Calculated properties

DFT-PBE predicts that AuUSi in Pnma, No. 62 has a magnetic moment of 0.96 Bohr magnetons per atom. DFT-r2SCAN predicts that Cr2F5 in P-1, No. 2 has a ρ of 3.40 g/cm3, a formation energy with respect to competing phases of 31 meV per atom and a cohesive energy per atom of 4.55 eV per atom.